* cubic Al3InP4 (P-43m, No. 215), substitutional cerium impurity at the indium site: r2SCAN with HSE06 band edges number of unpaired electrons per defect of charge +1 0.00, number of unpaired electrons per defect of charge 0 1
* beta-Li3PO4 (Pmn21), C on O's site, site 4b at 0.21 0.69 0.4: r2SCAN with HSE06 band edges number of unpaired electrons per defect of charge -2 0.00
* AgCoO2 (P63/mmc), Co vacancy: r2SCAN with HSE06 band edges number of unpaired electrons per defect of charge +1 0.00, number of unpaired electrons per defect of charge 0 3, number of unpaired electrons per defect of charge -1 2, number of unpaired electrons per defect of charge -2 1, number of unpaired electrons per defect of charge -3 0.00
* rhombohedral RhInSr3O6 (R-3c, No. 167), substitutional iron impurity at the rhodium site: r2SCAN with HSE06 band edges number of unpaired electrons per defect of charge +1 2, number of unpaired electrons per defect of charge 0 5
* Mg2GeSiN4 (Pmn21), Si vacancy: r2SCAN with HSE06 band edges (remark: further charges may be stable) number of unpaired electrons per defect of charge -3 1, number of unpaired electrons per defect of charge -4 0.00
* rhombohedral double perovskite BiBa2SbO6, antisite bismuth on the barium sublattice: r2SCAN with HSE06 band edges (remark: further charges may be stable) number of unpaired electrons per defect of charge +1 0.00, number of unpaired electrons per defect of charge 0 1
* ZnSn2O5 (Cmcm), Sn vacancy: r2SCAN with HSE06 band edges (remark: further charges may be stable) number of unpaired electrons per defect of charge -4 0.00
* Sr4Hf3SnO12 (P-1), Sr vacancy, site 2i at 0.5 0.03 0.25: r2SCAN with HSE06 band edges (remark: further charges may be stable) number of unpaired electrons per defect of charge +3 1, number of unpaired electrons per defect of charge +2 0.00, number of unpaired electrons per defect of charge -1 1, number of unpaired electrons per defect of charge -2 0.00
* BaSrCu2Se2F2 (P4mm), Se vacancy, site 1a at 0 0 0.5: r2SCAN with HSE06 band edges number of unpaired electrons per defect of charge +2 0.00, number of unpaired electrons per defect of charge 0 0.00, number of unpaired electrons per defect of charge -1 1, number of unpaired electrons per defect of charge -2 0.00
* orthorhombic vanadium(V) oxide (Pmmn, No. 59), substitutional cobalt impurity at the vanadium site: r2SCAN+rVV10 with HSE06 band edges number of unpaired electrons per defect of charge +4 4, number of unpaired electrons per defect of charge 0 2, number of unpaired electrons per defect of charge -2 4
* rhombohedral SmRbO2 (R-3m, No. 166), substitutional barium impurity at the rubidium site: r2SCAN with HSE06 band edges (remark: further charges may be stable) number of unpaired electrons per defect of charge +1 0.00, number of unpaired electrons per defect of charge 0 1
* monoclinic BaHfP2O8 (C2/m, No. 12), barium self-interstitial: r2SCAN with HSE06 band edges (remark: further charges may be stable) number of unpaired electrons per defect of charge +2 0.00, number of unpaired electrons per defect of charge +1 1
* two-layer pseudowollastonite (CaSiO3) (C2/c), interstitial Ca: r2SCAN with HSE06 band edges number of unpaired electrons per defect of charge +2 0.00, number of unpaired electrons per defect of charge +1 1, number of unpaired electrons per defect of charge 0 0.00
* hexagonal calcium monophosphide (P-62m, No. 189), substitutional arsenic impurity at the phosphorus site, 4h position, fractional coordinates 1/3, 2/3, 0.2: r2SCAN with HSE06 band edges number of unpaired electrons per defect of charge 0 0.00, number of unpaired electrons per defect of charge -1 1
* NdPS (Pnma), P vacancy: r2SCAN with HSE06 band edges number of unpaired electrons per defect of charge +2 1, number of unpaired electrons per defect of charge +1 0.00, number of unpaired electrons per defect of charge 0 1, number of unpaired electrons per defect of charge -1 0.00
* cubic lutetium gallium garnet (Ia-3d, No. 230), antisite gallium on the lutetium sublattice: r2SCAN with HSE06 band edges (remark: further charges may be stable) number of unpaired electrons per defect of charge +1 1, number of unpaired electrons per defect of charge 0 0.00, number of unpaired electrons per defect of charge -2 0.00
* orthorhombic GaY3S6 (Cmc2_1, No. 36), missing sulfur atom, crystallographic site 8b, atomic coordinates (0.16, 0.03, 0.29): r2SCAN with HSE06 band edges (remark: further charges may be stable) number of unpaired electrons per defect of charge +2 0.00, number of unpaired electrons per defect of charge +1 1, number of unpaired electrons per defect of charge 0 0.00
* rhombohedral ZnYPO (R-3m, No. 166), substitutional vanadium impurity at the zinc site: r2SCAN with HSE06 band edges number of unpaired electrons per defect of charge +2 1, number of unpaired electrons per defect of charge +1 2, number of unpaired electrons per defect of charge 0 3, number of unpaired electrons per defect of charge -1 4, number of unpaired electrons per defect of charge -2 5
* zinc-blende GeSi (F-43m), interstitial P: r2SCAN with HSE06 band edges number of unpaired electrons per defect of charge +1 0.00, number of unpaired electrons per defect of charge 0 1, number of unpaired electrons per defect of charge -1 0.00
* orthorhombic GaLaSr2O5 (Fmmm, No. 69), missing oxygen atom, at (0.25, 0.25, 0) on a 8e lattice site: r2SCAN with HSE06 band edges (remark: further charges may be stable) number of unpaired electrons per defect of charge +2 0.00, number of unpaired electrons per defect of charge +1 1, number of unpaired electrons per defect of charge 0 0.00
* tetragonal AgBaTeF (P4/nmm, No. 129), antisite fluorine on the tellurium sublattice: r2SCAN+rVV10 with HSE06 band edges (remark: further charges may be stable) number of unpaired electrons per defect of charge +1 0.00, number of unpaired electrons per defect of charge -1 0.00, number of unpaired electrons per defect of charge -2 1
* pseudowollastonite-type strontium metasilicate, silicon self-interstitial: r2SCAN with HSE06 band edges (remark: further charges may be stable) number of unpaired electrons per defect of charge +4 0.00, number of unpaired electrons per defect of charge +2 0.00, number of unpaired electrons per defect of charge +1 1, number of unpaired electrons per defect of charge 0 0.00
* Rb2Li2SiO4 (P-1), Si vacancy: r2SCAN with HSE06 band edges (remark: further charges may be stable) number of unpaired electrons per defect of charge +2 0.00, number of unpaired electrons per defect of charge +1 1, number of unpaired electrons per defect of charge 0 0.00, number of unpaired electrons per defect of charge -1 1, number of unpaired electrons per defect of charge -2 0.00, number of unpaired electrons per defect of charge -3 1
* rhombohedral ScEr3K4O8 (R-3m, No. 166), missing potassium atom, site at 0 0 0, multiplicity 3, Wyckoff letter a: r2SCAN with HSE06 band edges (remark: further charges may be stable) number of unpaired electrons per defect of charge 0 1, number of unpaired electrons per defect of charge -1 0.00
* monoclinic Ca4GeN4 (P2_1/c, No. 14), antisite germanium on the calcium sublattice, at (0.42, 0.24, 0.46) on a 4e lattice site: r2SCAN with HSE06 band edges number of unpaired electrons per defect of charge +2 0.00, number of unpaired electrons per defect of charge +1 1, number of unpaired electrons per defect of charge 0 0.00
* monoclinic In2Cu2TeS3 (C2, No. 5), substitutional manganese impurity at the copper site: r2SCAN with HSE06 band edges (remark: further charges may be stable) number of unpaired electrons per defect of charge +1 5
* orthorhombic Cd3MgTe4 (Amm2, No. 38), missing cadmium atom, site at 0 0 0.5, multiplicity 2, Wyckoff letter a: r2SCAN+rVV10 with HSE06 band edges (remark: further charges may be stable) number of unpaired electrons per defect of charge +2 0.00, number of unpaired electrons per defect of charge 0 0.00, number of unpaired electrons per defect of charge -1 1, number of unpaired electrons per defect of charge -2 0.00
* orthorhombic Zn2La2O5 (Pnma, No. 62), oxygen self-interstitial: r2SCAN with HSE06 band edges (remark: further charges may be stable) number of unpaired electrons per defect of charge 0 0.00, number of unpaired electrons per defect of charge -1 1, number of unpaired electrons per defect of charge -2 0.00
* SrZrO3 (Pnma), La on Sr's site: r2SCAN with HSE06 band edges (remark: further charges may be stable) number of unpaired electrons per defect of charge +1 0.00, number of unpaired electrons per defect of charge 0 1
* wolframite-type MgWO4 (P2/c), Ce on Mg's site: r2SCAN with HSE06 band edges (remark: further charges may be stable) number of unpaired electrons per defect of charge +2 0.00, number of unpaired electrons per defect of charge +1 1, number of unpaired electrons per defect of charge 0 2
* tetragonal perovskite strontium hafnate, missing oxygen atom, site at 0 0 0.25, multiplicity 4, Wyckoff letter a: r2SCAN with HSE06 band edges (remark: further charges may be stable; The perfect crystal gains by a distortion that a defect or a carrier set off in another calculation, so it is probably unstable at 0 K, and these numbers are for the undistorted form) number of unpaired electrons per defect of charge +2 0.00, number of unpaired electrons per defect of charge +1 1, number of unpaired electrons per defect of charge 0 0.00
* zinc blende ZnS, substitutional copper impurity at the zinc site: r2SCAN with HSE06 band edges (remark: further charges may be stable) number of unpaired electrons per defect of charge 0 1, number of unpaired electrons per defect of charge -1 0.00